DFT results

cubic aluminum nitride in Fm-3m, No. 225; r²SCAN; density ρ: 4.114 g/cc; mean nearest-neighbour distance: 2.022 Å; cell parameter a: 4.045 Å; closest interatomic contact involving aluminum: 2.022 Å [observed: a = 4.043 Å (rock salt (B1)); AlN (wurtzite, P63mc): density 3.3 g/cm³ (298 K)]
tetragonal K3SbNb2O9 in P4/mmm, No. 123; SevenNet-0 (machine-learned potential); ΔE_f: -2.17 eV/atom
monoclinic GaAlSb2 in Cm, No. 8; GGA-PBE; minimum distance from Al to its nearest neighbors: 2.690 Å; maximum distance from Al to its first-shell neighbors: 2.693 Å
rhombohedral BaSrHfZrO6 in R-3m, No. 166, -1% strain applied along the [1-100] axis; GGA-PBEsol (remark: doubtful); hole effective mass (harmonic mean over directions): 1.184 m0
Li4TiVO6 in C2/c; PBE+U; average volume per atom: 9.0 A^3/atom
orthorhombic Ga2SiO5 in Pnnm, No. 58, under biaxial strain of +0.5% in the (010) plane; GGA-PBE; average volume per atom: 12.2 A^3/atom
monoclinic InAlO3 in Cm, No. 8; GGA-PBEsol; ΔE_f: -2.25 eV/atom
KLaAu4O8 in I-4; MACE-MPA-0+D3(BJ) (machine-learned potential); lowest optical phonon frequency at Γ (imaginary shown as negative): 91.03 cm^-1